DFT results

[HSE06 on r2SCAN geometries] non-crystalline Ga-Zn oxide of metal composition Ga:Zn = 1:2, Zn atom (neighbours O at 1.90 and 1.93 Å; nearest metal Zn at 2.59 Å; 2.83 Å from the defect) at an O vacancy holding one H (charge 0; as H on metal; the missing O was bonded to 1 Ga and 3 Zn; nearest metals Ga at 2.0 Å, Zn at 2.0 Å, Zn at 2.5 Å, Zn at 2.5 Å and Zn at 2.8 Å) (remark: not checked against measurements; a learned potential made the glass; the isotropic part lacks core polarization; this form is never the stable one in HSE06): isotropic ⁶⁷Zn hyperfine coupling = 379 MHz, principal ⁶⁷Zn hyperfine value (smallest in size) = 367 MHz, principal ⁶⁷Zn hyperfine value (middle in size) = 371 MHz, principal ⁶⁷Zn hyperfine value (largest in size) = 400 MHz